bare (111)-oriented platinum surface, ordered monolayer of the thiol C4H10S (R-SH → RS* + ½ H2, R = butyl), 3.75 molecules per nm², 1 per cell | r2SCAN+rVV10 on rev-vdW-DF2 geometries (remark: this kind of calculation missed its lab check; such changes were mostly too negative) | work-function modification Δϕ due to the coating -2.06 eV
inward hopping of C at the Si termination of tetragonal WSi₂(112), 1.2 C atoms/nm², from its most stable site up to 2.15 Å deep to that 2.15 to 4.3 Å deep | RPBE on rescaled rev-vdW-DF2 geometries (remark: not checked against measurements; the saddle leads to a state with a displaced host atom) | ZPE-uncorrected overall barrier 1.64 eV
OH-terminated amorphous InGaZnO₄ (6.9 OH nm⁻²), N atom (bonded to 2 C and Zr, and to Ga of the surface; N-C 1.47 to 1.48 Å, N-Zr 2.26 Å, N-surface Ga 2.07 Å) of intact adsorbed ZrCp(NMe2)3, coverage 0.86 per nm² | HSE06 ΔSCF on r2SCAN+rVV10 geometries (remark: not checked against measurements; one small patch, and a learned potential made the glass; the surface is metastable, as it has a lower form; at best metastable, as a reacted form is lower) | XPS chemical shift of N 1s relative to nitrogen bonded to 2 C and Zr in gaseous cyclopentadienyl tris(dimethylamino)zirconium 0.98 eV
otherwise H-covered Si(110), reaction Ge2H5* → GeH* + GeH4(g) (elimination from an adsorbed fragment; the group's GeH3 leaves with one of its own H atoms) at two bonded surface atoms (Si-Ge2H5 and Si-H), 1.25 nm² cell | transition-state theory on HSE06-D3(BJ)//r2SCAN+rVV10 (remark: not checked against measurements; the products lie above the transition state) | decadic logarithm of the kinetic constant for passing over the barrier, k in s⁻¹, at 400 °C 1.6 | decadic logarithm of the kinetic constant for passing over the barrier, k in s⁻¹, at 600 °C 4.3 | decadic logarithm of the kinetic constant for passing over the barrier, k in s⁻¹, at 800 °C 5.9 | decadic logarithm of the kinetic constant for passing over the barrier, k in s⁻¹, at 1000 °C 7.1